Calculated properties

InAu5Sb2 in P21/m, Cd substituting for In, 1 in 4; r2SCAN; lattice constant a: 4.890 Å; lattice constant b: 12.39 Å; lattice constant c: 5.887 Å; mean distance from the doped site to its 3 nearest neighbours: 2.835 Å; change in volume per atom: -0.229 %
AgCu in P4mm, Au substituting for Ag (site 2 of 5), 1 in 20; r2SCAN; lattice constant a: 2.867 Å; lattice constant c: 17.51 Å; mean distance from the doped site to its 13 nearest neighbours: 2.846 Å; change in volume per atom: 0.067 %
LiIn2BiSe2 in I-4m2; r2SCAN; lattice constant a: 4.455 Å; lattice constant c: 18.18 Å; density: 5.555 g/cm³; mean distance to the nearest neighbour: 2.652 Å; mean distance from Se to its 4 nearest neighbours: 2.621 Å
potassium niobate (KNbO3) in P4mm, Ca substituting for K (Ca_{K}), Ca doping level: 25%; PBEsol; lattice constant a: 3.981 Å; lattice constant c: 3.989 Å; mean distance from the doped site to its 12 nearest neighbours: 2.775 Å; change in volume per atom: -1.330 %